DFT results

* platinum diantimonide (space group P-3m1): r2SCAN meta-GGA theoretical band gap 0.00 eV [experiment: PtSb2 (Pa-3): band gap = 0.11 eV (single crystal, thermal gap, resistivity)]
* CaZn2P2(11-20) slab (space group P-3m1), t_film = 4.0 Å: r2SCAN meta-GGA surface energy 0.81 J/m²